Crystal, System, Theory, Remark, Mean Born effective charge of Al along a [e], Mean Born effective charge of Al along b [e], Mean Born effective charge of Al along c [e], Mean Born effective charge of O along a [e], Mean Born effective charge of O along b [e], Mean Born effective charge of O along c [e]
"Al-substituted SrTiO₃ perovskite (2 Al replacing Ti, 1 O vacancy, 8-f.u. cell)", "lowest arrangement found, stress-free, space group Amm2, pseudocubic axes a ≤ b ≤ c", PBEsol on r2SCAN+rVV10 geometries, not checked against measurements; its symmetry isn't settled, 4.09, 4.09, 2.12, -2.96, -2.96, -2.97
Ruddlesden-Popper Sr4Ti3O10 with 2 Al for Ti and 1 O vacancy in 2 formula units, "lowest arrangement found, stress-free, space group Amm2, the ideal Ruddlesden-Popper cell's axes a ≤ b", PBEsol on r2SCAN+rVV10 geometries, not checked against measurements, 3.95, 3.95, 2.27, -2.75, -2.75, -2.62